ωB97M-V/SMD//B3LYP-D4 with no outer waters gives Cd(C5H7O2)(H2O)5⁺ (aq) (pentagonal bipyramidal, singlet, ligand bound by 2 carbonyl O; ligand, in any protonation state: acetylacetonate) a Cd partial atomic charge (IAO) of 1.59 e, an intrinsic atomic orbital charge on the acetylacetonate ligand of -0.79 e, a mean IAO charge of the aqua ligands of 0.04 e and a partial charge on the most positive H atom from intrinsic atomic orbital analysis of 0.430 e.
ωB97M-V/SMD//B3LYP-D4 with no outer waters gives [Cd(C3H2O4)(H2O)6] in water (distorted capped trigonal prismatic, singlet, ligand bound by 1 carboxyl O; ligand, in any protonation state: malonate) a Cd partial atomic charge (IAO) of 1.59 e, an intrinsic atomic orbital charge on the malonate ligand of -1.66 e, a mean IAO charge of the aqua ligands of 0.01 e and a partial charge on the most positive H atom from intrinsic atomic orbital analysis of 0.430 e.
ωB97M-V/SMD//B3LYP-D4 with no outer waters gives the [Cd(H2O)7]²⁺ complex in water (capped trigonal prismatic, singlet) a Cd partial atomic charge (IAO) of 1.61 e, a mean IAO charge of the aqua ligands of 0.06 e and a partial charge on the most positive H atom from intrinsic atomic orbital analysis of 0.429 e.